With DD-PBE0 on HSE06 geometries, we obtain for a nearest-neighbor Sc_{Hf}–W_{Hf} pair in monoclinic HfO2 (P21/c, No. 14) (charge -1, spin 1, about C1 symmetry, nucleus: O with 1 W at 1.99 Å, 1 Hf at 2.03 Å and 1 Sc at 2.17 Å, 1.99 Å from the atom with the most spin) an a_iso(¹⁷O) of -0.02 MHz, an anisotropic ¹⁷O hyperfine coupling constant b (A∥ = a + 2b) of -2.69 MHz, a ¹⁷O quadrupole coupling constant of -2.44 MHz and a ∫(ρ↑ − ρ↓) dV over the atom's Voronoi cell of 0.063 electrons.

Calculations on an Ir_{Al} center in sapphire (Al2O3) (charge -1, spin 1/2, about C1 symmetry, nucleus: O with 3 Al at 1.82 to 2.01 Å and 1 Ir at 2.08 Å, 2.08 Å from the atom with the most spin) with r²SCAN on HSE06 geometries (remark: in a test radical the isotropic part was over 25% off the all-electron value) yield an a_iso(¹⁷O) of -8.87 MHz and an anisotropic ¹⁷O hyperfine coupling constant b (A∥ = a + 2b) of -1.69 MHz.